Ga2InTe3 in C2/m / r2SCAN+rVV10 / energy of formation: -0.41 eV/atom